{"compound": "wurtzite aluminum nitride", "system": "Ir_Al defect, charge +1, spin 1/2, about C1 symmetry, nucleus: Al with 4 N at 1.87 to 1.92 Å, 3.17 Å from the atom with the most spin", "method": "HSE", "quadrupole coupling constant CQ(²⁷Al) [MHz]": 3.68, "quadrupole asymmetry parameter": 0.57, "net unpaired spin inside the atomic Voronoi polyhedron [electrons]": 0.008, "site-projected net spin of s character (PAW sphere) [electrons]": 0.002, "PAW-sphere p spin population of the atom [electrons]": 0.002, "Nd↑ − Nd↓ in the atom's PAW sphere [electrons]": 0.001}
{"compound": "alpha-alumina", "space_group": "R-3c, rhombohedral", "system": "Ca_Al-V_O pair, charge +2, spin 1/2, about C1 symmetry, nucleus: Al with 6 O at 1.84 to 2.02 Å, 2.02 Å from the atom with the most spin", "method": "HSE", "quadrupole coupling constant CQ(²⁷Al) [MHz]": 3.16, "quadrupole asymmetry parameter": 0.86, "net unpaired spin inside the atomic Voronoi polyhedron [electrons]": -0.006, "site-projected net spin of s character (PAW sphere) [electrons]": -0.001, "PAW-sphere p spin population of the atom [electrons]": -0.003, "Nd↑ − Nd↓ in the atom's PAW sphere [electrons]": -0.002}